compound; case; functional; remark; result
non-crystalline InGaZnO4; "Ga atom (bonded to 4 O; 3.84 Å from the defect) at an O vacancy (charge +2; the missing O was bonded to 2 In, 1 Ga and 1 Zn; nearest metals Ga at 2.1 Å, In at 2.4 Å, Zn at 2.6 Å, In at 2.8 Å and Zn at 3.2 Å)"; DFT-r2SCAN; "such values missed their lab check; a learned potential made the glass; includes a lasting rearrangement of the glass"; "⁷¹Ga quadrupole coupling C_Q (eQV_zz/h) 21.6 MHz; asymmetry parameter of the nuclear quadrupole interaction 0.61"
amorphous mixed oxide of indium, gallium and zinc in the atomic proportions 1:2:1; "Ga atom (bonded to 5 O; 2.92 Å from the defect) at interstitial H (charge -1; as H on metal; nearest metals Zn at 1.7 Å, Ga at 1.9 Å, Zn at 2.6 Å, Ga at 2.9 Å and In at 3.0 Å)"; HSE06 on r²SCAN geometries; "such values missed their lab check; a learned potential made the glass; usually not the lowest form at this charge; includes a lasting rearrangement of the glass"; ⁷¹Ga quadrupole coupling C_Q (eQV_zz/h) 15.8 MHz
amorphous mixed oxide of indium, gallium and zinc in the atomic proportions 1:1:2; "Ga atom (bonded to 4 O; 3.90 Å from the defect) at interstitial H (charge -1; as a hydroxyl; nearest metals Zn at 2.4 Å, Zn at 2.5 Å, In at 2.7 Å, Zn at 2.8 Å and Zn at 3.3 Å)"; LAK on r²SCAN geometries; "such values missed their lab check; a learned potential made the glass; metals trap two of the electrons, and in HSE06 such forms are almost never as stable as charge +1; includes a lasting rearrangement of the glass"; ⁷¹Ga quadrupole coupling C_Q (eQV_zz/h) -14.4 MHz
amorphous mixed oxide of indium, gallium and zinc in the atomic proportions 1:3:2; Ga atom (bonded to 4 O at 1.83 to 1.90 Å) (the lower in coupling of 2 such), defect-free quenched configuration #1; r²SCAN with semicore states; "such values missed their lab check; a learned potential made the glass"; ⁷¹Ga quadrupole coupling C_Q (eQV_zz/h) -24.6 MHz
amorphous Ga2O3; "Ga atom (bonded to 5 O; to 4 O without the defect; 3.62 Å from the defect) at an O vacancy holding one H (charge -1; as H on metal; the missing O was bonded to 3 Ga; nearest metals Ga at 1.5 Å, Ga at 1.7 Å, Ga at 2.2 Å, Ga at 2.9 Å and Ga at 3.4 Å)"; DFT-r2SCAN; "such values missed their lab check; a learned potential made the glass; metals trap two of the electrons, and in HSE06 such forms are almost never as stable as charge +1; includes a lasting rearrangement of the glass; the sign means little, as η is near 1"; "⁷¹Ga quadrupole coupling C_Q (eQV_zz/h) -9.1 MHz; asymmetry parameter of the nuclear quadrupole interaction 0.92"
In-Ga-O in the amorphous phase (In:Ga at. ratio 1:1); Ga atom (bonded to 4 O at 1.86 to 1.90 Å), defect-free quenched configuration #2; r²SCAN with semicore states; "such values missed their lab check; a learned potential made the glass"; ⁷¹Ga quadrupole coupling C_Q (eQV_zz/h) -11.2 MHz
Ga-Zn-O in the amorphous phase (Ga:Zn at. ratio 5:1); "Ga atom (bonded to 5 O; 3.17 Å from the defect) at an O vacancy holding one H (charge -1; as H on metal; the missing O was bonded to 3 Ga; nearest metals Ga at 1.5 Å, Ga at 1.7 Å, Ga at 2.1 Å, Ga at 3.2 Å and Ga at 3.4 Å)"; DFT-r2SCAN; "such values missed their lab check; a learned potential made the glass; metals trap two of the electrons, and in HSE06 such forms are almost never as stable as charge +1"; "⁷¹Ga quadrupole coupling C_Q (eQV_zz/h) 19.8 MHz; asymmetry parameter of the nuclear quadrupole interaction 0.79"